Calculated properties

Formula	Symmetry	Case	Theory	Remark	Formation energy [eV per atom]
FeZnO2	Pmmm, no. 47	-	AM05	doubtful: it includes the strain energy of another functional's geometry	-1.06
LaLuCu2Ni2	P-3m1	-	OFR2	doubtful: it includes the strain energy of another functional's geometry	-0.29
C2H6Cd	P21/c, no. 14	-	vdW-DF3-opt2	-	-0.01
TiPdCuIn	F-43m	-	LAK	-	-0.32
Hf4Se3S	C2, no. 5	-	SCAN+rVV10	-	-1.36
AlZn2Ti5	I4/mmm, no. 139	-	DFT (LDA)	doubtful: it includes the strain energy of another functional's geometry	-0.25
TaPd2	Immm	-	vdW-DF3-opt1	-	-0.49
ScZn2SbO6	R3	-	MACE-MPA-0 (machine-learned potential)	-	-2.11
ZnHg2CdTe4	R3m, no. 160	-	MACE-MPA-0 (machine-learned potential)	-	-0.33
Hf8Pt	I4/mmm	-	SCAN+rVV10	doubtful: it includes the strain energy of another functional's geometry	-0.17
BiIrCa2O6	R-3, no. 148	-	DFT-PBEsol	-	-1.80
NiCoRuTa	Pmmm, no. 47	-	SOGGA	-	-0.27
TiCu2N2	P-3m1, no. 164	-	r2SCAN+SOC	-	-0.48
Fe7W6	R-3m, no. 166	-	DFT-PBEsol	doubtful	-0.08
Ta3NiGe2Si2	Pmm2	-	rev-vdW-DF2	doubtful: it includes the strain energy of another functional's geometry	-0.16
VWZn	P3m1	-	rev-vdW-DF2	-	0.16
carbon diselenide (CSe2)	P42/mnm, no. 136	-	rVV10	-	0.70
Sn2NbS6	R-3, no. 148	-	RPA@r2SCAN	-	-0.73
IrFe2B3	R32, no. 155	-	DFT-PBEsol	-	-0.27
GaInTe2	I4/mcm, no. 140	-	DFT-PBEsol	-	-0.27
Ta3V2Si4	P21/c, no. 14	-	r2SCAN+SOC	-	-0.57
KNa2Au3AsP	Cm	Cm order	DFT-r2SCAN	doubtful: it includes the strain energy of another functional's geometry	-0.51
GeSiC2	R3m, no. 160	-	rev-vdW-DF2	-	0.28
FeMn3Ti4	P4/mmm, no. 123	-	r2SCAN-L	doubtful: it includes the strain energy of another functional's geometry	-0.26
Si2GeC3	Cm	Cm order with 36% unlike pairs	PET-OMat-S (machine-learned potential)	-	-0.04
As4N6O	Pnnm, no. 58	-	DFT-PBEsol	-	0.46
CuGa2Te4	Ama2	-	DFT-PBEsol	-	-0.20
Ga2In2PAs3	Cc, no. 9	P1 ordering, 58% unlike pairs	PET-MAD-S 1.6 (machine-learned potential)	-	-0.39
LaOH	F-43m, no. 216	-	DFT-HSE06	doubtful: it includes the strain energy of another functional's geometry	-2.35
Ni2AuTe6	P-31m	-	DFT-r2SCAN	-	-0.15
Hf2Mo2C3	R-3m	-	DFT-PBEsol	-	-0.32
Ga2CdCoSr	P4/mmm, no. 123	-	DFT-r2SCAN	-	-0.24